Simulation summary

| crystal | case | functional | result |
|---|---|---|---|
| gaseous CH2FI | name: fluoroiodomethane | ωB97X-D3(BJ) | C partial atomic charge (Hirshfeld) 0.00 e; charge on each hydrogen atom by Hirshfeld partitioning 0.06 e; F partial atomic charge (Hirshfeld) -0.10 e; I partial atomic charge (Hirshfeld) -0.02 e |
| gaseous CH2ClI⁻ | doublet, in loosely held pieces, anion of: chloroiodomethane | ωB97X-D3(BJ) | C partial atomic charge (Hirshfeld) -0.12 e; charge on each hydrogen atom by Hirshfeld partitioning 0.04 e; Cl partial atomic charge (Hirshfeld) -0.08 e; I partial atomic charge (Hirshfeld) -0.88 e; net Hirshfeld spin population at the C site 0.73; unpaired spin population on each hydrogen from Hirshfeld analysis 0.05 |